Calculated properties

Task: estimate the r2SCAN and r2SCAN+rVV10 result for BiS2 in C2/m.
Answer: maximum polar LO phonon wavenumber 300 cm^-1

Q: What does DFT (r2SCAN) give for tetragonal CuBe2GaSe4 in I-42m, No. 121?
A: The maximum polar LO phonon wavenumber is 537 cm^-1.

Q: What does DFT (r2SCAN) give for La2SnO5 in Pbam?
A: The maximum polar LO phonon wavenumber is 606 cm^-1.

Q: What does DFT (r2SCAN) give for monoclinic BaSrMgSi2O7 in P21, No. 4?
A: The maximum polar LO phonon wavenumber is 1064 cm^-1.

Q: What does r2SCAN+U and HSE06 give for Y2NiPdO6 in P21/c?
A: The maximum polar LO phonon wavenumber is 668 cm^-1.

Task: estimate the r2SCAN+U+rVV10 and HSE06 result for hexagonal RbMnCl3 (remark: has imaginary modes).
Answer: maximum polar LO phonon wavenumber 310 cm^-1

Q: What does DFT (r2SCAN) give for monoclinic Li2TeS3 in P21/c, No. 14?
A: The maximum polar LO phonon wavenumber is 389 cm^-1.

Q: What does DFT (r2SCAN) give for rhombohedral Li4RuH6 in R-3c, No. 167?
A: The maximum polar LO phonon wavenumber is 1617 cm^-1.

Task: estimate the r2SCAN+U and PBEsol+U result for A-site-ordered perovskite TbCu3Fe4O12.
Answer: maximum polar LO phonon wavenumber 610 cm^-1

Task: estimate the r2SCAN and r2SCAN+rVV10 result for tetragonal AgIn4GaSe8 in P-42m, No. 111.
Answer: maximum polar LO phonon wavenumber 254 cm^-1

Task: estimate the r2SCAN and HSE06 result for monoclinic RbO3 in P21/c, No. 14.
Answer: maximum polar LO phonon wavenumber 1085 cm^-1

Q: What does DFT (r2SCAN) give for cubic K2Pb2O3 in I213, No. 199?
A: The maximum polar LO phonon wavenumber is 619 cm^-1.

Q: What does r2SCAN and HSE06 give for monoclinic Ba(O2)2 in P21/c, No. 14?
A: The maximum polar LO phonon wavenumber is 1216 cm^-1.

Task: estimate the r2SCAN+U and HSE06 result for huntite-type SmFe3(BO3)4.
Answer: maximum polar LO phonon wavenumber 1427 cm^-1

Task: estimate the DFT (r2SCAN) result for hexagonal Ba4Zn3F14 in P-62m, No. 189.
Answer: maximum polar LO phonon wavenumber 471 cm^-1

Q: What does DFT (r2SCAN) give for Hf2RuPdSb2 in I-42d?
A: The maximum polar LO phonon wavenumber is 245 cm^-1.